First-principles data

Task: estimate the PBEsol+DMFT result for NbCrMo2C2N2 (P-3m1) (-1.5% strain applied along the [11-20] axis).
Answer: largest lasting magnetic moment of any d shell in the paramagnetic regime 0.109 Bohr magnetons, maximum instantaneous local moment of a d shell 1.903 Bohr magnetons and quasiparticle mass renormalisation 1.153